Computed values

crystal & functional & remark & chemisorption or physisorption energy (negative if bound) [eV] & formation energy E$_{f}$ with respect to gaseous CH$_{4}$, HF and H$_{2}$ [eV] \\
\hline
CH$_{3}$F on the Al/Ir-terminated (110) surface of IrAl & rev-vdW-DF2 & this method missed its lab check & -0.30 & 0.81 \\